Calculated properties

| crystal | system | method | remark | core-level Sb 3d5/2 binding-energy shift (relative to Sb bonded to 3 O in gaseous Sb(OEt)3) [eV] |
|---|---|---|---|---|
| α-cristobalite SiO2(101) with 4.9 single silanols per nm² | Sb atom (in C5H14OSbSiTe; bonded to O and Te, and to O of the surface) of the adsorbed product of the step O-Sb(OEt)2* + Te(SiMe3)2 → O-Sb(OEt)(Te(SiMe3))* + SiMe3(OEt) (earlier: Sb(OEt)3 binds at O-H and loses OEt as EtOH), coverage 0.61 per nm² | PBEsol ΔSCF on r²SCAN+rVV10 geometries | not checked against measurements; the product may have lower forms; less sure, as electrons probably drifted into a level that the hole pulls down | -0.15 |